First-principles data

- tetragonal Ca2Pd4GeP3 in P-4m2: DFT-r2SCAN lightness in the CIE L*a*b* color space 81, color coordinate a* -4, CIELAB yellow-blue coordinate b* 22, chroma C* 22
- DyCrB4 in Pbam: DFT-r2SCAN Dy 5d partial density of states at the Fermi level per eV per Dy atom 0.080, Cr 3d partial density of states at the Fermi level per eV per Cr atom 0.10, B 2p partial density of states at the Fermi level per eV per B atom 0.012
- monoclinic Sr2PaScAs4 in P2/m: r²SCAN+rVV10 shifted to the HSE06 gap zero-frequency electronic refractive index 3.56, optical dielectric constant 12.7, refractive index at a wavelength of 589 nm 3.89, double refraction at long wavelengths 0.352, Δn(589 nm) 0.770, energy at which direct absorption first reaches 1 per micrometre 0.90 eV
- ThCr2Si2 in I4/mmm: DFT-r2SCAN electron occupation of the 3p subshell per silicon atom 3.0, centre of gravity of the occupied Si 3p states with respect to the Fermi energy -3.34 eV